Calculated properties

Hf adatom at a close-packed Pt(100) step
functional: DFT (PBEsol)
remark: the same calculation in r2SCAN+rVV10 missed its lab check on metal adatoms; the adatom is metastable, as it's lower once it enters or rearranges the surface
adsorption energy at the step's foot, from the free atom (negative if bound): -10.237 eV

W(CH$_3$)$_5$Cl + HCl → W(CH$_3$)$_4$Cl$_2$ + CH$_4$ (gas-phase protonolysis)
functional: ωB97X-D3(BJ)
activation entropy at 298 K and 1 bar (from separated reactants, singlet path): -170.5 J/(mol K)
zero-point contribution to the activation enthalpy (from separated reactants, singlet path): 8.7 kJ/mol

4H-SiC, complex formed by a carbon-site vacancy and a magnesium atom occupying a silicon lattice site, 4H, q = -2, C site (4 × Si at 1.88–1.90 Å) + Si site (4 × C at 1.88–1.89 Å)
functional: DFT (r2SCAN)
remark: such values missed their lab check
initial-state C 1s binding-energy shift from the perfect crystal (mean over 2 atoms 2.6 Å from the defect's centre, the lower in value of 2 sorts there): -1.89 eV
initial-state C 1s binding-energy shift from the perfect crystal (one atom 2.6 Å from the defect's centre, the higher in value of 2 sorts there): -1.67 eV
initial-state C 1s binding-energy shift from the perfect crystal (one atom 3.0 Å from the defect's centre): -0.90 eV
initial-state C 1s binding-energy shift from the perfect crystal (mean over 2 atoms 3.1 Å from the defect's centre): -0.25 eV
initial-state C 1s binding-energy shift from the perfect crystal (mean over 2 atoms 3.8 Å from the defect's centre): -0.45 eV

hydroxylated m-HfO$_2$(-111) (2.3 terminal OH and 2.3 μ-OH per nm²), band of the rock of CH3 bonded to C (mixed with the twist of CH2 bonded to Al and C; the higher in wavenumber of 2 such; one mode per cell) at the reacting site after the step O-H* + AlEt3 → O-AlEt2* + C2H6, supercell cross-section 1.3 nm²
functional: r2SCAN+rVV10
remark: such values missed their lab check in r2SCAN+rVV10; the product may have lower forms
harmonic wavenumber: 1196 cm-1
harmonic wavenumber with D in place of H: 937 cm-1

bare Ir(111) surface, band of the antisymmetric deformation of GeH3 bonded to Ir (2 modes per cell) at the reacting site after the step GeH4 → GeH3* + H*, supercell cross-section 1.0 nm²
functional: r2SCAN+rVV10
remark: such values missed their lab check in r2SCAN+rVV10; the product may have lower forms
harmonic wavenumber of the band's lowest mode: 857 cm-1
harmonic wavenumber of the band's highest mode: 862 cm-1

O vacancy occupied by two H in amorphous In-Ga-Zn oxide with In:Ga:Zn = 3:2:1, mean of the values at the individual sites
functional: HSE06 + transition-state theory with r2SCAN prefactors
remark: a learned potential made the glass; not checked against measurements; in r2SCAN it would probably ionise first at some sites
log10 of the lowest-barrier hop's rate per second (charge 0, from two H on metals to one H on metal and a hydroxyl, at 100 °C): -2.4
log10 of the lowest-barrier hop's rate per second (charge 0, from two H on metals to one H on metal and a hydroxyl, at 250 °C): 2.0
log10 of the lowest-barrier hop's rate per second (charge 0, from two H on metals to one H on metal and a hydroxyl, at 400 °C): 4.4

gaseous Ru(CO)4(py), name: tetracarbonyl(pyridine)ruthenium
functional: ωB97M-V//ωB97X-D3(BJ)
change in the cation's energy on relaxing from the neutral's geometry: -1.02 eV
change in the anion's energy on relaxing from the neutral's geometry (the anion is in loosely held pieces): -0.50 eV

Ru(0001)-p(2×2)-O (θ = 1/4, hcp sites), Cl atom (bonded to Ge, and to Ru of the surface) of intact adsorbed GeCl4, adsorbate coverage of 0.99 per nm²
functional: PBEsol ΔSCF on r2SCAN+rVV10 geometries
remark: not checked against measurements; at best metastable, as a reacted form is lower
core-level Cl 2p3/2 binding-energy shift (relative to Cl bonded to Ge in gaseous GeCl4, after adding the adsorbate-free surface's work function): -1.70 eV

yttrium and vanadium co-doped ZrO$_2$, monoclinic P21/c polymorph, 6.25% and 6.25% of cation sites respectively, zero external stress, random alloy modelled by one Zr$_{28}$Y$_2$V$_2$O$_{64}$ SQS
functional: HSE06 on r2SCAN+rVV10 geometries
remark: not checked against measurements
energy relative to the polar Pca21 phase: -47.3 meV per formula unit

alpha-Al2O3 [R-3c], Y on Al's site next to a vacancy of O, in its lowest form at each charge
functional: DD-r2SCAN
remark: not checked against measurements
transition level above valence band (+2/+1): 4.35 eV
pressure coefficient of the transition level's height above the valence band (+2/+1): -16 meV/GPa
pressure coefficient of the transition level's depth below the conduction band (+2/+1): 67 meV/GPa

a free-standing (001) film of 6 cation layers cut from polar orthorhombic (Pca21) Hf0.5Zr0.5O2, polar axis c, Hf and Zr in alternate planes, 1×2 cell, with 2 × (OH⁻ added on the positive face and H⁺ added on the negative face), doped with 2 Nd for Hf and 1 O vacancy per 53 Å² cell, dopants in the outermost cation layer at the polarization's positive face
functional: r2SCAN+rVV10
remark: not checked against measurements; includes a lasting rearrangement of the host; sensitive to the arrangement of H
change on doping in the vacuum-level step (polarization's positive face minus polarization's negative face): -0.35 eV

h-BN [P6$_3$/mmc], complex formed by a boron-on-nitrogen antisite defect and an aluminum atom occupying a boron lattice site, at the measured lattice, charge +1, spin 1/2, about Cs symmetry, nucleus: B with 2 B at 1.59 to 1.60 Å, part of the defect and with the most spin
functional: hybrid DFT (HSE06)
quadrupole coupling eQVzz/h of ¹¹B: -6.23 MHz
field-gradient asymmetry η: 0.76
net spin on the atom (in its Voronoi cell): 0.495 electrons
net s spin on the atom (in its PAW sphere): 0.047 electrons
net p spin on the atom (in its PAW sphere): 0.227 electrons

amorphous InGaZnO4 with 6.9 OH per nm², gain peak (mostly the O-H stretch of OH bonded to Ga) in the infrared difference spectrum (after less before, reacting groups only, field normal to the surface, 20 cm-1 line width) of the step O-GaMe2* + H2O → O-GaMe(OH)* + CH4 (earlier: GaMe3 binds at O-H and loses Me as CH4), 1.2 nm² cell
functional: r2SCAN+rVV10
remark: such values missed their lab check in r2SCAN+rVV10; one small patch, and a learned potential made the glass; the product may have lower forms
harmonic wavenumber: 3720 cm-1

amorphous 1:3:6 indium-gallium-zinc oxide, O atom (of a hydroxyl; neighbours Ga at 1.87 Å (which has 5 O), Zn at 2.05 Å (4 O); H at 1.022 Å; 1.02 Å from the defect) at interstitial H (charge +1; as a hydroxyl; nearest metals Ga at 2.4 Å, Ga at 2.5 Å, Zn at 2.6 Å, Zn at 2.7 Å and Ga at 2.9 Å)
functional: DFT (r2SCAN)
remark: such values missed their lab check; a learned potential made the glass
quadrupole coupling C_Q of ¹⁷O: 5.07 MHz
field-gradient asymmetry η: 0.41

alpha-quartz SiO$_2$, complex formed by an oxygen-site vacancy and a zirconium atom occupying a silicon lattice site, total magnetic moment 0 μB for q = +2 and 1 μB for q = +1, metastable configuration at q = +2
functional: DFT (r2SCAN)
remark: one charge is never the lowest (negative U); such energies were too low in their lab check
vertical emission energy if radiative (electron capture at charge +2): 2.70 eV
vertical photoionization energy (hole release from charge +2): 3.90 eV

gas-phase ion-pair formation e⁻ + Co(CO)(NO)(thf) → Co(CO)(NO)⁻ + THF⁺ + e⁻, thf: tetrahydrofuran
functional: r2SCAN-D4//ωB97X-D3(BJ)
remark: not checked against measurements
thermochemical threshold energy at 0 K: 8.58 eV

rearranged form of bare monoclinic ZrO2(001), after replacing 0.9 O per nm² by S, reaction O(surface) + H2S(g) → S(surface) + H2O(g), 1.07 nm^2 surface supercell
functional: HSE06//r2SCAN+rVV10
remark: not checked against measurements
mean reaction energy (from zero up to this coverage): -0.25 eV

wurtzite ZnO with Li on 4.17% of the cation sites and compensating vacancies on 2.08% of the O sites, stress-free, one quasi-random Zn46Li2O47 cell, uniform polarization reversal through the layered hexagonal structure
functional: r2SCAN+rVV10
remark: this method missed its lab check; real films switch at far lower fields
intrinsic coercive field from the path's steepest slope (forward): 16.4 MV/cm
intrinsic coercive field from the path's steepest slope (backward): 15.9 MV/cm

amorphous 2:1:2 indium-gallium-zinc oxide, O atom (bonded to 2 In and 1 Ga; 3.44 Å from the defect) at interstitial H (charge -1; as H on metal; nearest metals Zn at 1.6 Å, Ga at 1.8 Å, In at 2.8 Å, In at 3.1 Å and In at 3.3 Å)
functional: LAK on r2SCAN geometries
remark: such values missed their lab check; a learned potential made the glass; usually not the lowest form at this charge
quadrupole coupling C_Q of ¹⁷O: 5.38 MHz

SiH$_3$Cl on Ni/Si-terminated NiSi(111) with 1.7 preadsorbed CH$_2$CHCH$_2$ per nm², cell cross-section 1.16 nm^2
functional: r2SCAN+rVV10//rev-vdW-DF2
remark: the same calculation in rev-vdW-DF2 missed its lab check on clean surfaces; it binds differently on the clean surface
change in adsorption energy from the clean surface (positive if weaker): -0.26 eV

H at an interstitial site in amorphous In-Zn oxide (In:Zn = 2:1 at. ratio)
functional: DD-PBE0 + transition-state theory with r2SCAN prefactors
remark: a learned potential made the glass; the activation energy is too high, to judge by measurements
standard deviation over samples of the activation energy of the defect's diffusivity (charge +1, 100 to 400 °C): 0.23 eV

GaMe3 adsorbed on bare β-Si3N4(10-10), coverage 0.76 per nm², reacted: split into GaCH3 (on N) and 2 × CH3 (on Si), 2 Ga-C bonds opened
functional: ωB97M-V//r2SCAN+rVV10
remark: not checked against measurements; other products may be lower
reactive adsorption energy from the gas (negative if exothermic): -7.45 eV

reaction Zr(CH3)Cp2* → ZrCp2* + CH3* on Al-terminated D023-ZrAl3(110)
functional: optB88-vdW//rev-vdW-DF2
remark: this method puts whole depositions too far uphill
reaction energy (each species adsorbed separately): 0.05 eV

the reaction Rh(CH2CHCH2)3* → Rh(CH2CHCH2)2(CH2CHCH)* + H* on Rh(111) precovered with 5.1 H per nm², 1.57 nm² cell
functional: optB88-vdW//rev-vdW-DF2
remark: the same calculation in rev-vdW-DF2 missed its lab check on clean surfaces' barriers; the barrier may be far too high, as the path may not begin at the reactant's lowest pose; the barrier may be too low, as DFT didn't follow the whole path; any barrier to entering the layer is left out
energy of the transition state relative to the gas-phase reactant: -0.72 eV